crystal, space group, method, remark, enthalpy of formation [eV atom⁻¹]
Zn₆TiO₈, Fm3̄m, r2SCAN+D3(BJ), -, -1.87
CaZnGeH, P4/nmm, BEEF-vdW, doubtful: it relaxed to a cell whose proportions differ from the given one's by over 8%, -0.37
SrMg₂Bi₂, P3̄m1, PET-MAD-S 1.6 (machine-learned potential), -, -0.77
ZrGeSiN₄, Imma, vdW-DF-cx, doubtful: it includes the strain energy of another functional's geometry, -0.74
Si₆GeSn₅, P3m1, MS-B86bl, doubtful: it includes the strain energy of another functional's geometry, 0.17
ScNaSe2, R3m, optB88-vdW, -, -1.58
La₂S₂Te, P3̄m1, DFT-PBEsol, -, -2.05
Cs₂Li₂ZrSe₄, C222, PET-OMAD-S (machine-learned potential), -, -1.32
YScAu, I4mm, DFT (r2SCAN), -, -0.57
ScRhAgAu, Pmmm, rev-vdW-DF2, doubtful: it includes the strain energy of another functional's geometry, -0.59
Hf₂ScMn₃Ge₃, Amm2, DFT-PBEsol, -, -0.58
Ga2Al4P3As3, Pmm2, DFT (r2SCAN), -, -0.62